We ran r²SCAN on a neutral phosphorus vacancy in Cr6AlP (space group Pm-3, cubic) (32 atoms/cell) and found that its mean density of states in a window of roughly ±0.4 eV centred on EF is 0.656 states/eV per atom.

When a neutral chromium antisite on the scandium site in ScIn2CrS6 (space group R3, rhombohedral) (40 atoms/cell) is calculated with MS-PBEl, the total spin magnetic moment of the cell is 15 Bohr magnetons and the largest on-site spin moment is 3.008 Bohr magnetons.

When a neutral gold vacancy in TiAuIn2 (space group P4/mmm, tetragonal) (pure-element reservoirs, 32-atom supercell) is calculated with r2SCAN+SOC, the formation enthalpy is 1.34 eV.

We ran r²SCAN on a (001)-cut slab of Ta4Au (t_film ≈ 11 Å, surface ∥ parent {110}_cubic, outermost Ta → Mo) and found that its E_vac − EF is 4.44 eV.

When Ir2InO6 (space group P-31m) is calculated with GGA-PBEsol (remark: doubtful: the cell's symmetry or starting geometry may have kept it from a lower structure), the net spin moment is 0.10 Bohr magnetons per atom.

We ran PET-OMat-S (machine-learned potential) on Ta2Nb2Cr3 (space group P3m1) and found that its shear modulus (VRH average) is 81.91 GPa, its Hill-averaged Young's modulus is 218.0 GPa, its ω_max(Γ) of the simulation cell is 308.7 1/cm, its ΔH_mix relative to Ta4Cr3 (P6/mmm) and Nb4Cr3 (P6/mmm) is 0.023 meV atom⁻¹, its VRH Poisson's ratio is 0.331 and its polycrystalline longitudinal sound velocity is 5.497 km/s.

We ran MS0 on a (100)-oriented Sr2Ti2As2OF2 surface (space group I4/mmm, tetragonal) (film thickness 8.0 Å) and found that its IP is 2.64 eV.

When a (001)-oriented Ta2Pt surface (space group I4/mmm, tetragonal) (film thickness 12.7 Å) is calculated with GGA-PBEsol, the mean density of states in a window of roughly ±0.2 eV centred on EF is 1.052 states/eV per atom.

We ran PET-OMat-S+D3(BJ) (machine-learned potential) on Ga2AlInTeSeS2 (space group Cm, monoclinic) and found that its K0 is 30 GPa.

We ran AM05 on Zn2Ge2SbP3 (space group C2, monoclinic) (remark: doubtful: it includes the strain energy of another functional's geometry) and found that its ΔH_mix relative to ZnGeP2 (I-42d) and ZnGeSb2 (I-42d) is 37.26 meV atom⁻¹.

We ran HSE06 on the (100) surface of PuOBr (space group P4/nmm) (10.1 Å film) (remark: doubtful: it includes the strain energy of another functional's geometry) and found that its surface formation energy is 0.51 J m⁻².

We ran GGA-PBEsol on a neutral nickel vacancy (site 3 of 5) in PtNi5GeSi5 (space group Pm, monoclinic) (pure-element reservoirs, 24-atom supercell) and found that its formation enthalpy is 1.69 eV.

When a (100)-oriented bismuth oxyselenide surface (space group C2/c, monoclinic) (film thickness 4.1 Å) is calculated with HISS+SOC, the electron affinity is 2.81 eV.

When a (001)-oriented LaPd4Sn6 surface (space group I-42m, tetragonal) (film thickness 5.0 Å) is calculated with HSE06, the calculated band gap is 0.00 eV.

We ran r²SCAN on CsRbZn2P2 (space group P-3m1) and found that its atomic volume is 27.2 Å^3/atom.

When VCr5Pd2 (space group P-4m2, tetragonal) is calculated with rev-vdW-DF2, the ΔHf is 0.15 eV per atom.

When a neutral fluorine vacancy in sodium hydrogen difluoride (space group Pnnm, orthorhombic) (32 atoms/cell) is calculated with TASK, the calculated maximum gap around the Fermi energy is 6.469 eV and the calculated HOMO-LUMO energy gap ΔEHL is 3.518 eV.

We ran r2SCAN+SOC on a (001)-oriented BaY3Ru surface (space group Pmma, orthorhombic) (film thickness 13.3 Å) and found that its mean density of states in a window of roughly ±0.2 eV centred on EF is 1.040 states/eV per atom.

We ran r²SCAN on a neutral phosphorus vacancy in hexagonal sodium phosphide (space group P6_3/mmc, hexagonal) (24 atoms/cell) and found that its calculated maximum gap around the Fermi energy is 0.948 eV and its calculated HOMO-LUMO energy gap ΔEHL is 0.000 eV.

When the (100) surface of URh2Ge2 (space group P4/nmm) (8.3 Å film) is calculated with r²SCAN (remark: not the ground state), the net spin moment is 0.43 Bohr magnetons per atom.

When a niobium atom occupying a titanium lattice site in TiPdSi (space group Pnma, orthorhombic) (substituted fraction x = 1/8) is calculated with PET-MAD-S 1.6 (machine-learned potential), the energy of substitution is 0.40 eV.

When a neutral oxygen interstitial in La2Rh3AuGa4 (space group P-4m2, tetragonal) (pure-element reservoirs, 30-atom supercell) is calculated with r²SCAN, the formation enthalpy is -3.10 eV.

We ran HSE06 on a (010)-oriented YBiO4 surface (space group C2/c, monoclinic) (film thickness 16.6 Å) and found that its calculated band gap is 2.50 eV.

When a (100)-oriented YMn2Ge2 surface (space group I4/mmm, tetragonal) (film thickness 5.8 Å) is calculated with GGA-PBEsol, the E_vac − EF is 4.16 eV.